Computed values

With harmonic transition-state theory on r2SCAN+rVV10//rev-vdW-DF2, we obtain for the reaction CH2CHNH* → CH2CHN* + H* on Al/Ni-terminated NiAl(110) (remark: the same calculation in rev-vdW-DF2 missed its lab check on barriers) a log10 of the forward rate constant in s⁻¹ (200 °C) of 2.6, a log10 of the forward rate constant in s⁻¹ (300 °C) of 4.7, a log10 of the forward rate constant in s⁻¹ (400 °C) of 6.2 and a log10 of the backward rate constant in s⁻¹ (300 °C, per site at unit coverages) of 2.2.
With DLPNO-CCSD(T)/CBS//B3LYP-D4 plus ωB97M-V/SMD solvation, we obtain for the aqueous oxidation of the Si-Si bond of Si(OH)3-SiH3 (a cluster model of silicon) by HOCl (3 further explicit waters, etchant at 1 mol/L, one-step oxidation) (remark: this method missed its lab check; the change with temperature is unreliable) a log10 of the Eyring rate per bond in s⁻¹ (80 °C, 1 mol/L of etchant) of -1.1.
With DFT (PBEsol), we obtain for the band of the Hf-Cl stretch of Cl bonded to Hf (2 modes per cell) at the reacting site after the step O-HfCl3* + H2S → O-HfCl2(SH)* + HCl (earlier: HfCl4 binds at O-H and loses Cl as HCl) on α-cristobalite SiO2(101) with 4.9 single silanols per nm² (1.6 nm² cell) (remark: not checked against measurements; the product may have lower forms; less sure, as it couples to atoms that were held) an infrared intensity (per cell, field normal to the surface) of 22 km/mol.
Calculations on the reaction Mo(CO)5* + H2 → Mo(CO)4(H2)* + CO on Si(100)-(2×1), with one H on each dimer atom, carrying the product of Mo(CO)6 → Mo(CO)5* + CO (surface cell area 1.18 nm²) with ωB97M-V//r2SCAN+rVV10 (remark: not checked against measurements; a lower path may exist; the ligand could probably leave far faster unaided) yield an activation barrier (from the adsorbed state) of 1.40 eV and a transition-state energy (relative to the separated reactants) of 1.30 eV.